When a PtNiF2(11-20) slab in R-3m, #166 (4.2-Å-thick slab) is calculated with r²SCAN+rVV10 (remark: doubtful), the spin polarization near the Fermi level is -61.84 %.

When the neutral Pt vacancy in FeIr6Pt in P4/mmm, #123 (32 atoms per supercell) is calculated with HISS (remark: doubtful: the cells may be in different spin or electronic states, so their differences needn't come from the stated change), the spin polarization near the Fermi level is -2.62 % and the total magnetic moment per cell is 18.04 Bohr magnetons.

We ran r2SCAN on C at the B position in Ta2Co6B in Fm-3m, #225 (1 out of 4) (remark: doubtful: the average over energy may be far from the value at the Fermi level itself, and can even change the other way) and found that its spin polarization near the Fermi level is -26.96 %.

When La at the Er position in Cs2NaErCl6 in Fm-3m, #225 (1 out of 4) is calculated with PBEsol, the spin polarization near the Fermi level is -99.08 %, the total magnetic moment per cell is 9 Bohr magnetons and the maximum local spin moment is 2.842 Bohr magnetons.

We ran PBEsol on Li at the Si position in Co3Si in P63/mmc, #194 (Li doping level: 25%) and found that its spin polarization near the Fermi level is -51.66 % and its maximum local spin moment is 1.384 Bohr magnetons.

We ran N12 on Ba4FeCuO4F4 in Cmmm (remark: doubtful) and found that its spin polarization near the Fermi level is -29.78 %.

When a Fe2CoPt2Ni(1 1 0) slab in P4mm, #99 (7.5-Å-thick slab) is calculated with PBEsol (remark: doubtful), the spin polarization near the Fermi level is -58.14 %.

We ran PBEsol on a (001) film of CmAs (about 12 Å thick) (remark: doubtful) and found that its spin polarization near the Fermi level is 20.49 %.

When the (110) surface of Rh2NiGe in Fm-3m (4.2 Å film) is calculated with SOGGA (remark: doubtful), the spin polarization near the Fermi level is -54.73 %.

We ran r2SCAN on Fe at the Pt position in Rh2PtNi in P4/mmm, #123 (1 out of 8) (remark: doubtful: the average over energy may be far from the value at the Fermi level itself, and can even change the other way) and found that its spin polarization near the Fermi level is -29.61 %.

When a GdPt2Ge2(1 0 0) slab in P4/nmm, #129 (6.4-Å-thick slab) is calculated with PBEsol (remark: doubtful), the spin polarization near the Fermi level is -26.60 %.

When a neutral Yb vacancy in YbNi2 in Fd-3m (24-atom cell) is calculated with HISS, the spin polarization near the Fermi level is -36.24 %, the total magnetic moment per cell is 6.228 Bohr magnetons and the maximum local spin moment is 0.772 Bohr magnetons.

We ran HSE06 on a (100) slab of TaNb8 (approx. thickness 10 Å, Cr instead of the outermost Nb) and found that its spin polarization near the Fermi level is 5.41 % and its maximum local spin moment is 3.505 Bohr magnetons.

We ran r2SCAN on the neutral Ba vacancy in NaBa3IrO6 in R-3c, #167 (44 atoms per supercell) and found that its spin polarization near the Fermi level is -93.58 %.

We ran rMS-RPBEl on a (010) film of Ru2PtGa3 (about 13 Å thick ({110} on the underlying cubic axes), with Fe for the outermost Ru) and found that its spin polarization near the Fermi level is -42.06 % and its maximum local spin moment is 2.380 Bohr magnetons.

We ran LDA on a rock-salt thulium monosulfide(0 0 1) slab (5.5-Å-thick slab) and found that its spin polarization near the Fermi level is -97.85 % and its maximum local spin moment is 1.148 Bohr magnetons.

When Cd at the Mg position (site 1 of 2) in Mg4Sc5Ni in P4/mmm, #123 (Cd doping level: 12.5%) is calculated with PBEsol (remark: doubtful: a missing or small moment may come from starting with too little spin, or none), the spin polarization near the Fermi level is 0.73 %, the total magnetic moment per cell is 0.142 Bohr magnetons and the maximum local spin moment is 0.067 Bohr magnetons.

When a Sc5IrIn4(1 1 0) slab in P4/mmm, #123 (8.9-Å-thick slab) is calculated with PBEsol, the spin polarization near the Fermi level is 1.97 %.

We ran PBEsol on the (11-20) surface of Co2Pd2Ni3 in R3m (3.9 Å film) (remark: doubtful) and found that its spin polarization near the Fermi level is -70.55 %.

When an Y6MnAs2(10-10) slab in P-62m, #189 (6.7-Å-thick slab) is calculated with HSE06 (remark: doubtful), the spin polarization near the Fermi level is 1.50 %.

We ran PBEsol on a CsCuCoS2(1 0 0) slab in I-4m2, #119 (7.7-Å-thick slab) (remark: doubtful) and found that its spin polarization near the Fermi level is -32.73 %.

We ran HSE06 on an IrCoPtAl(1 1 0) slab in P4mm, #99 (3.9-Å-thick slab) (remark: doubtful) and found that its spin polarization near the Fermi level is -6.66 %.

We ran r²SCAN+rVV10 on the (11-20) surface of CoCu5Al in R3m (3.8 Å film) and found that its spin polarization near the Fermi level is -19.36 % and its maximum local spin moment is 2.115 Bohr magnetons.

We ran r2SCAN on a Fe5Pt4Ni(1 1 0) slab in Pmmm, #47 (4.3-Å-thick slab) (remark: doubtful) and found that its spin polarization near the Fermi level is -65.55 %.